{"compound": "SrMn2(P2O7)2", "space_group": "P-1", "system": "at 600 K", "method": "r2SCAN+U", "cubic force at classical thermal amplitudes (% of harmonic)": 19, "percentage contribution of four-phonon processes to the scattering of heat-carrying phonons": 26, "off-diagonal contribution to lattice thermal conductivity in percent": 39}
{"compound": "orthorhombic yttrium germanide (YGe2)", "space_group": "Cmmm", "system": "300 K", "method": "DFT (r2SCAN)", "cubic force at classical thermal amplitudes (% of harmonic)": 21, "percentage contribution of four-phonon processes to the scattering of heat-carrying phonons": 11, "off-diagonal contribution to lattice thermal conductivity in percent": 19}
{"compound": "Mg2AlO2(BO3)", "space_group": "Pbam", "system": "at 300 K", "method": "DFT (r2SCAN)", "cubic force at classical thermal amplitudes (% of harmonic)": 12, "percentage contribution of four-phonon processes to the scattering of heat-carrying phonons": 5, "off-diagonal contribution to lattice thermal conductivity in percent": 5}
{"compound": "hexagonal lutetium copper oxide (LuCuO2)", "space_group": "P6_3/mmc", "system": "300 K", "method": "DFT (r2SCAN)", "cubic force at classical thermal amplitudes (% of harmonic)": 19, "percentage contribution of four-phonon processes to the scattering of heat-carrying phonons": 11, "off-diagonal contribution to lattice thermal conductivity in percent": 1}